Computed values

Fe5Co4Al (space group P4/mmm), compare: mixture by PBEsol -> volume in PBEsol 11.10 Å³ per atom, formation energy in PBEsol -0.079 eV per atom, largest moment on an atom in PBEsol 2.72 μB